BaAuGe (No. 198) by r²SCAN => mean density of states in a window of roughly ±0.4 eV centred on EF 0.454 states/eV per atom
Ca4AuAg2In (R-3m) by HSE12 => mean density of states in a window of roughly ±0.4 eV centred on EF 0.400 states/eV per atom
Zr2MoN3 (C2/m), neutral Mo vacancy, 36-atom cell by PBEsol => mean density of states in a window of roughly ±0.4 eV centred on EF 0.319 states/eV per atom
Ir2Si (No. 62), Ge_Si center, 1 out of 8 by r2SCAN+SOC => mean density of states in a window of roughly ±0.4 eV centred on EF 0.466 states/eV per atom
Sr4PtAg (No. 123) by HISS => mean density of states in a window of roughly ±0.4 eV centred on EF 0.486 states/eV per atom
(100) Au3Ge2 surface (No. 2), 19.5 Å thick by HSE06 => computed band gap 0.0 eV
(001) SrSnS2 surface (No. 11), 11.8 Å thick by vdW-DF2 => EA 2.5 eV
(110) Ti3Ru surface (No. 225), 8.8 Å thick by HSE06 => mean density of states in a window of roughly ±0.2 eV centred on EF 0.474 states/eV per atom, spin polarization near the Fermi level 22.28 %, maximum local spin moment 1.433 μB
LaZn3Si (No. 107), V_Zn⁰ center (4-fold site), supercell of 25 atoms by r²SCAN => mean density of states in a window of roughly ±0.4 eV centred on EF 0.315 states/eV per atom
Ta2TiW3Mo10 (No. 47) by HISS (remark: doubtful: it includes the strain energy of another functional's geometry) => enthalpy of mixing ΔH_mix from the P42/mmc end members TaW2Mo5 and TaTi2Mo5 -33.58 meV/atom
Ti2SnPtSe8 (No. 12), 2D sheet, 1-layer slab by rev-vdW-DF2 (remark: doubtful: it includes the strain energy of another functional's geometry) => ΔHf -0.6 eV/atom
MgZn3Si2O8 (No. 44) by DD-r2SCANH => computed largest gap near EF 5.848 eV, computed E_gap (HOMO-LUMO) 5.848 eV